Computed values

crystal	space group	functional	ratio of absorption cross-section to particle volume for a small sphere suspended in water at wavelengths of 400 to 700 nm [μm²/μm³]	ratio of absorption cross-section to particle volume for a small sphere suspended in water at wavelengths of 700 to 1350 nm [μm²/μm³]
BaZnGa2Ge	Imm2	r²SCAN	11	5.1